Calculated properties

When WSTe (P-3m1) (P-3m1 chemical order, 15% hetero-pairs) is calculated with optB88-vdW (remark: doubtful: it includes the strain energy of another functional's geometry), the total energy with respect to the P-3m1 configuration with 10% unlike-atom pairs is 6.857 meV/atom.